Computed values

HSE06+D3(BJ) gives orthorhombic C2HCl5 (Pnma) (+0.8% uniaxial strain parallel to [001]) a mean electron effective mass of 1.83 m_e.

GGA-PBEsol predicts that rhombohedral IrLu3O6 (R-3) (lattice fixed to that of Sc3IrO6) has a mean electron effective mass of 2.59 m_e.

mBJ gives Pb4Al6O12Te (I-43m) a mean electron effective mass of 1.13 m_e.

AK13 gives hexagonal InS (P63/mmc) a mean electron effective mass of 0.33 m_e. When InS (orthorhombic, Pnnm) is measured, the electron mass is 0.4 m_e.

rVV10 gives monoclinic C10H10F4N2Zn (P21/c) a mean electron effective mass of 2.67 m_e.

r2SCAN-L predicts that monoclinic H3LiO2 (C2/m) (+1.5% isotropic strain within the (001) plane) has a mean electron effective mass of 0.57 m_e.

GGA-PBEsol predicts that MgTiO3 (P4mm) (on the lattice of MgHfO3) (remark: doubtful) has a mean electron effective mass of 0.94 m_e.

r²SCAN gives monoclinic SSe3Sr6Te2 (C2/m) (remark: doubtful) a mean electron effective mass of 0.38 m_e.

GLLB-SC predicts that cubic BiF6Tl (Fm-3m) (-1.2% uniaxial strain parallel to [001]) (remark: doubtful: the differences between the cells may be largely numerical noise or rounding) has a mean electron effective mass of 0.50 m_e.

TASK predicts that monoclinic Al3Ga3S6Se2Te (Cm) has a mean electron effective mass of 0.44 m_e.

GLLB-SC predicts that trigonal Ca2S3SeZn2 (P3m1) has a mean electron effective mass of 0.22 m_e.

HSE predicts that monoclinic Be2Cd3STe4 (Cm) (+1.5% shear deformation between [010] and [100]) has a mean electron effective mass of 0.17 m_e.

r²SCAN predicts that tetragonal Cs2HI (P4/mbm) has a mean electron effective mass of 0.67 m_e.

N12 gives hexagonal AuO2Rh (P63/mmc) a mean electron effective mass of 0.55 m_e.

AM05 predicts that tetragonal KSbSr (P4/nmm) has a mean electron effective mass of 0.21 m_e.

LDA predicts that rhombohedral Cs4HgP2 (R-3m) has a mean electron effective mass of 0.29 m_e.

SOGGA predicts that monoclinic AlGaMgS3Se (Cm) has a mean electron effective mass of 0.29 m_e.

LDA gives trigonal Mo2S8Zr (P-3m1) a mean electron effective mass of 0.73 m_e.

GGA-PBEsol predicts that Ac2O3 (P-3m1) (-2% biaxial strain in the (0001) plane) has a mean electron effective mass of 0.31 m_e.

r2SCAN+D3(BJ) predicts that I2Br (C2) (+1% uniaxial strain along [100], other dimensions held) has a mean electron effective mass of 0.79 m_e.

GFN1-xTB (tight binding) predicts that Mo3SSe5 (Cm) (+1.5% biaxial strain in the (001) plane, other dimensions held) (remark: doubtful) has a mean electron effective mass of 0.82 m_e.

r²SCAN predicts that cubic Ga2S4Zn (Fd-3m) has a mean electron effective mass of 0.41 m_e.

MVS gives orthorhombic Au2PRbSe4 (I222) (+0.75% isotropic strain within the (001) plane) a mean electron effective mass of 0.82 m_e.

GGA-PBEsol gives Zn3Se2Te (I-4m2) (+3% uniaxial strain along [100]) a mean electron effective mass of 0.08 m_e.